DFT results

Crystal, Case, Functional, Remark, Formation energy w.r.t. Al(s) + CH4(g) + H2(g) [eV], Change in adsorption energy relative to the clean surface (positive = weaker binding) [eV]
Al(CH3)2* on Al/Ni-terminated NiAl(110) precovered with 6.4 CH/nm², supercell area of 0.94 nm², optB88-vdW//rev-vdW-DF2, the same calculation in rev-vdW-DF2 missed its lab check on clean surfaces; the layer has a lower arrangement that the search missed, -0.22, -0.29